| Crystal | Symmetry | Method | Shear modulus [GPa] | Elastic modulus [GPa] |
|---|---|---|---|---|
| monoclinic PrGaTe<sub>2</sub> | P2<sub>1</sub>/m | r2SCAN+rVV10 | 35 | 86 |